DFT results

A Zn atom (neighbours O at 1.97, 2.05, 2.05 and 2.09 Å; H at 1.72 Å; nearest metal In at 2.91 Å; 1.72 Å from the defect) at interstitial H (charge -1; as H on metal; nearest metals Zn at 1.7 Å, In at 1.8 Å, Zn at 2.8 Å, In at 2.8 Å and Ga at 2.9 Å) in InGaZnO4 in the amorphous phase was studied in r²SCAN (remark: such values missed their lab check; a learned potential made the glass; usually not the lowest form at this charge), where its ⁶⁷Zn quadrupole coupling constant (C_Q) equals 20.4 MHz and its quadrupole asymmetry parameter η equals 0.73.